First-principles data

Calculations on Cu2Ge (space group Fm-3m) with WC yield a V/N of 14.8 Å^3/atom.